h-BN (P63/mmc), C on B's site next to N on B's site, at the measured lattice, charge 0, spin 1/2, about C1 symmetry; DD-PBE0 on HSE06 geometries; total boron spin population: 0.13 electrons; total carbon spin population: 0.03 electrons; total nitrogen spin population: 0.84 electrons